Within LDA, tetragonal Pt4NiPd3Au4Ga4 in I4mm, tetragonal (remark: doubtful: it includes the strain energy of another functional's geometry) is found to have a mixing enthalpy with respect to P4mm PtPdAuGa and P4mm PtNiAuGa of 10.12 meV per atom.